Simulation summary

PBEsol+DMFT predicts that V4Nb2MoWS16 in Amm2 has a theoretical band gap of 0.00 eV.

rev-vdW-DF2 gives ordered Sn<sub>0.2</sub>Si<sub>0.8</sub> in I-4m2 a theoretical band gap of 0.21 eV.

GW (G₀W₀@HSE06) gives Ag<sub>2</sub>Mn<sub>2</sub>NiO<sub>6</sub> in R3 a theoretical band gap of 3.24 eV.

HSEsol gives B19 MoPt ((001)-plane biaxial strain: +3%) a theoretical band gap of 0.00 eV.

PBEsol predicts that orthorhombic dibismuth triselenide ((001)-plane biaxial strain: +1.5%) has a theoretical band gap of 0.88 eV. Experiment gives unstrained Bi2Se3 (tetradymite, R-3m) a band gap of 0.27 eV (298 K).

r2SCAN predicts that BeIn<sub>5</sub>O<sub>8</sub> in F-43m has a theoretical band gap of 0.00 eV.

LDA gives Ge<sub>2</sub>N<sub>2</sub>O in Imm2 ((100) biaxial strain, ε<sub>∥</sub> = +2%, ε<sub>⊥</sub> = 0) a theoretical band gap of 2.98 eV.

HSEsol predicts that CuAgGa4As2Te4 in C222 (at 2 GPa) has a theoretical band gap of 0.80 eV.